r2SCAN gives the (100) cubic scandium iridium germanide Sc4Ir7Ge6 surface [Im-3m] (half a layer of Sc4Ir2 termination above Ge) a vertical relaxation of surface scandium (negative towards the centre of the slab) of -0.24 Å and a vertical relaxation of surface iridium (negative towards the centre of the slab) of -0.14 Å.
r2SCAN predicts that the (101) tetragonal SrCuSF surface [P4/nmm] (Sr termination above CuF) has a vertical relaxation of surface strontium (negative towards the centre of the slab) of -0.12 Å.
r2SCAN+rVV10 predicts that the (10-1) monoclinic La6PS5 surface [C2/m] (La6PS5 termination above La6PS5) has a vertical relaxation of surface lanthanum (negative towards the centre of the slab) of -0.14 Å, a vertical relaxation of surface phosphorus (negative towards the centre of the slab) of 0.06 Å and a vertical relaxation of surface sulfur (negative towards the centre of the slab) of 0.08 Å.
r2SCAN+rVV10 predicts that the (121) triclinic C4H14MnN8O6 surface [P-1] (H termination above H, O, H and CHNO2) has a vertical relaxation of surface hydrogen (negative towards the centre of the slab) of -0.02 Å.
r2SCAN gives the (201) orthorhombic ordered ScTe0.75Se0.25 surface [Cmmm] (Sc termination above Sc2Te3Se) a vertical relaxation of surface scandium (negative towards the centre of the slab) of -0.34 Å.
r2SCAN gives the (100) tetragonal Cr3GeN surface [P-421m] (Cr termination above CrGeN) a vertical relaxation of surface chromium (negative towards the centre of the slab) of -0.21 Å.
r2SCAN predicts that the (100) monoclinic barium bismuth oxide Ba2Bi2O5 surface [P21/c] (half a layer of O termination above Bi) has a vertical relaxation of surface oxygen (negative towards the centre of the slab) of -0.43 Å.
r2SCAN predicts that the (111) cubic titanium gallium carbide Ti6Ga2C surface [Fm-3m] (Ti3Ga termination above C) has a vertical relaxation of surface gallium (negative towards the centre of the slab) of 0.04 Å and a vertical relaxation of surface titanium (negative towards the centre of the slab) of 0.00 Å.
r2SCAN predicts that the (110) surface of rock-salt YAs [Fm-3m] (ending in YAs over YAs) has a vertical relaxation of surface yttrium (negative towards the centre of the slab) of -0.21 Å and a vertical relaxation of surface arsenic (negative towards the centre of the slab) of 0.07 Å.
r2SCAN+U predicts that the (101) triclinic magnesium vanadium fluoride MgVF6 surface [P-1] (F termination above 2 F) has a vertical relaxation of surface fluorine (negative towards the centre of the slab) of 0.03 Å.
r2SCAN+rVV10 predicts that the (011) orthorhombic cesium lutetium cadmium telluride CsLuCdTe3 surface [Cmcm] (Cd termination above Te) has a vertical relaxation of surface cadmium (negative towards the centre of the slab) of -0.26 Å.
r2SCAN predicts that the (110) orthorhombic calcium magnesium boride CaMgB14 surface [Imma] (half a layer of Mg termination above 2 B) has a vertical relaxation of surface magnesium (negative towards the centre of the slab) of 0.19 Å.
r2SCAN+rVV10 predicts that the (110) orthorhombic CsCeSiS4 surface [Pnma] (S (out of 3 S) termination above Cs, 2 S (out of 3 S), Si, CeS, CeS, Si and 3 S) has a vertical relaxation of surface sulfur (negative towards the centre of the slab) of -0.25 Å.
r2SCAN predicts that the (11-1) surface of Ba(BF4)2 [C2/m] (ending in 2 F over F) has a vertical relaxation of surface fluorine (negative towards the centre of the slab) of -0.05 Å.
r2SCAN+rVV10 predicts that the (100) surface of Sr5As4 [Cmce] (ending in As over 2 Sr) has a vertical relaxation of surface arsenic (negative towards the centre of the slab) of -0.09 Å.
r2SCAN gives the (101) orthorhombic ordered Zr1.5Ti0.5Bi surface [Immm] (half a layer of Ti termination above Zr) a vertical relaxation of surface titanium (negative towards the centre of the slab) of -0.15 Å.
r2SCAN+rVV10 predicts that the (110) rock-salt YTe surface (YTe termination above YTe) has a vertical relaxation of surface yttrium (negative towards the centre of the slab) of -0.31 Å and a vertical relaxation of surface tellurium (negative towards the centre of the slab) of 0.13 Å.
r2SCAN+U gives the (11-1) surface of Mn2O(BO3) [P21/c] (ending in O over OB) a vertical relaxation of surface oxygen (negative towards the centre of the slab) of -0.06 Å.
r2SCAN gives the (100) surface of half-Heusler MgAuSn [F-43m] (ending in half a plane of Au over MgSn) a vertical relaxation of surface gold (negative towards the centre of the slab) of -0.47 Å.
r2SCAN gives the (001) monoclinic niobium oxide NbO2 surface [C2/m] (O termination above Nb) a vertical relaxation of surface oxygen (negative towards the centre of the slab) of -0.01 Å.
r2SCAN gives the (100) tetragonal Y-Ag-Au compound Y4Ag3Au surface [P4/mmm] (half a layer of Y termination above Ag3Au) a vertical relaxation of surface yttrium (negative towards the centre of the slab) of -0.15 Å.
r2SCAN predicts that the (10-11) hexagonal Sc-Sn compound Sc5Sn3 surface [P63/mcm] (Sc termination above Sn) has a vertical relaxation of surface scandium (negative towards the centre of the slab) of -0.36 Å.
r2SCAN predicts that the (100) monoclinic niobium chromium carbide Nb2Cr2C3 surface [C2/m] (half a layer of C termination above Nb) has a vertical relaxation of surface carbon (negative towards the centre of the slab) of -0.17 Å.
r2SCAN gives the (110) orthorhombic Li2CdSiO4 surface [Pmn21] (Cd termination above O) a vertical relaxation of surface cadmium (negative towards the centre of the slab) of -0.29 Å.